DFT results

formula & space group & system & theory & result \\
\hline
Hg$_5$CdSe$_2$Te$_4$ & Cm & Te$_{\mathrm{Se}}^{0}$ defect (next to 4 Hg), 36-atom cell, from the pure elements & PET-MAD-S 1.6 (machine-learned potential) & E$_{form}$ 0.05 eV \\
Nb3Te & Pm-3n & B substituting for Te, 1 in 8 & PBEsol & near-Fermi-level density of states (DOS, window half-width ≈ 0.4 eV) 0.497 states/eV per atom \\
PdNbTa & P4/nmm & V$_{\mathrm{Ta}}^{0}$ defect, 24-atom cell & PBEsol & near-Fermi-level density of states (DOS, window half-width ≈ 0.4 eV) 0.800 states/eV per atom \\
LiAgAl2S4 & I-4 & - & PBEsol & average ε$_∞$ 5.246; mean long-wavelength refractive index 2.291; optical anisotropy Δn (n$_e$ − n$_o$) -0.028 \\
Zn$_2$HgMgTe$_4$ & R3m & In$_{\mathrm{Zn}}$ defect (site 2 of 2), 1 in 8 & HSE06 & calculated E$_{LUMO}$ − E$_{HOMO}$ 0.000 eV \\
Cu$_2$ScYO$_2$Se$_2$ & P4mm & Ca$_{\mathrm{Y}}$ defect, 1 in 4 & PET-OMat-S (machine-learned potential) & substitutional energy 1.26 eV \\
HfTi4Al2C3 & R-3m & neutral Al vacancy, 40-atom cell, from the pure elements & SevenNet-0 (machine-learned potential) & E$_{form}$ 2.13 eV \\
sillimanite (Al$_2$SiO$_5$) & - & Cr$_{\mathrm{Al}}$ defect (6-fold site), 1 in 8 & r²SCAN & net spin magnetic moment per cell 3 μ_B; maximum atom-resolved spin moment 2.555 μ_B \\
Sn$_2$PbTe$_3$ & Immm & - & N12 & calculated minimum direct band gap 0.230 eV \\
ZrRu2Si2 & I4/mmm & - & LAK & cell volume per atom 15.9 Å³ per atom \\
Al$_4$Pd$_5$Mg & P4/mmm & (110) facet, 4.3 Å film & HSEsol & calculated bandgap energy 0.00 eV \\
Mo2RhNi & P4/mmm & - & r²SCAN+rVV10 & near-Fermi-level density of states (DOS, window half-width ≈ 0.4 eV) 0.853 states/eV per atom \\